According to HSE06, PtPbS (R3) has an energy of formation of -0.4 eV/atom.
According to r2SCAN+rVV10, AgRbO2 (Cmcm) has an energy of formation of -0.8 eV/atom.
According to r²SCAN, TiInS2 (R-3m) has an energy of formation of -1.2 eV/atom.
According to r²SCAN, Be2Ir3Si (P-3m1) has an energy of formation of -0.8 eV/atom.
At the r2SCAN+rVV10 level, PdIrBa2I (P-6m2) shows an energy of formation of -0.9 eV/atom.
At the r2SCAN+rVV10 level, BeMgCl4 (P-42c) shows an energy of formation of -1.9 eV/atom.
According to r2SCAN+rVV10, CaLiCl3 (R-3c) has an energy of formation of -2.5 eV/atom.
According to r²SCAN, HBO2 (R3) has an energy of formation of -2.0 eV/atom. Experimentally, HBO2 (phase not stated) has a formation enthalpy of -794.25 kJ/mol (298.15 K).
According to r²SCAN, LaSiH (Cmcm) has an energy of formation of -0.8 eV/atom.
According to PBEsol, ZnRhCaH (P-6m2) has an energy of formation of -0.5 eV/atom.
At the r2SCAN+rVV10 level, SnCaSb2Br4 (P2_1/m) shows an energy of formation of -1.1 eV/atom.
At the r²SCAN level, FeSeS (P2_1/c) shows an energy of formation of -0.4 eV/atom.
At the r2SCAN+rVV10 level, Ca3O5H4 (R-3m) shows an energy of formation of -2.2 eV/atom.
According to r2SCAN+rVV10, Tl6Sr7Br2 (Cmmm) has an energy of formation of -0.9 eV/atom.
At the r²SCAN level, Nb2BaO5 (I-4m2) shows an energy of formation of -3.0 eV/atom.
According to r²SCAN, RbZnAsO4 (P21) has an energy of formation of -1.7 eV/atom.
At the r²SCAN level, GaNi4Sc (F-43m) shows an energy of formation of -0.4 eV/atom.
According to r²SCAN, TlSbSe2 (C2/c) has an energy of formation of -0.4 eV/atom.
According to r²SCAN, Rb5W2ReO12 (P21/m) has an energy of formation of -2.2 eV/atom.
At the r2SCAN+rVV10 level, Ti4AgC2I (P-6m2) shows an energy of formation of -0.5 eV/atom.
At the r²SCAN level, BAsO3 (P2_1) shows an energy of formation of -1.9 eV/atom.
At the PBEsol level, Mg17Ca2 (R-3m) shows an energy of formation of 0.0 eV/atom.
At the r2SCAN+rVV10 level, VNa3SeS3 (Cc) shows an energy of formation of -1.2 eV/atom.
According to r2SCAN+rVV10, PtK2S2 (Immm) has an energy of formation of -1.1 eV/atom.
According to r2SCAN+rVV10, Ra2Cd6As5 (R-3m) has an energy of formation of -0.6 eV/atom.
According to r2SCAN+rVV10, RhPtSe2I2 (P2/m) has an energy of formation of -0.3 eV/atom.
At the r²SCAN level, PbHgMg (I4mm) shows an energy of formation of -0.1 eV/atom.
According to r²SCAN, Li2Sb (Fm-3m) has an energy of formation of -0.5 eV/atom.
According to r²SCAN, WBeB (P-6m2) has an energy of formation of -0.3 eV/atom.
At the r²SCAN level, Fe2ReW2 (R-3m) shows an energy of formation of 0.1 eV/atom.
At the r²SCAN level, PbBrCl (Pmn21) shows an energy of formation of -1.2 eV/atom.
At the LDA level, CoLu (Pm-3m) shows an energy of formation of -0.3 eV/atom.